1. HfO2 in Pca21, Sr on Hf's site next to Ta on Hf's site, charge 0, spin 1/2, about C1 symmetry, nucleus: O with 1 O at 2.08 Å and 4 Hf at 2.19 to 2.31 Å, 2.08 Å from the atom with the most spin: r²SCAN on HSE06 geometries (remark: this charge is never the stable one; the electron may be partly the host's own; in a test radical the isotropic part was over 25% off the all-electron value) a_iso(¹⁷O) -87.0 MHz, A_dip(¹⁷O) (A∥ = A_iso + 2A_dip) -57.8 MHz